Compound & Space group & Theory & Result \\
\hline
PbZn₃SSe₃ & Cm & PET-OMat-S (machine-learned potential) & lowest optical phonon frequency at Γ (imaginary shown as negative) 30.34 cm-1 \\
CdNSe₃ & R3̄ & r2SCAN+D3(BJ) & ΔE_f 0.20 eV per atom \\